- Sc2BiSbO8 [Cmmm]: DFT-PBEsol mean electron mass 0.27 m_e